Calculated properties

BiGa2Se4 (space group P4/nnc)
functional: r²SCAN+rVV10
mean Bader basin volume (Bi): 29.4 Å³
mean Bader basin volume (Ga): 13.8 Å³
mean Bader basin volume (Se): 32.3 Å³